{"formula": "SrAu2Zn2", "sg": "#129", "xc": "DFT-LDA", "remark": "doubtful: it includes the strain energy of another functional's geometry", "heat of formation [eV/atom]": -0.46}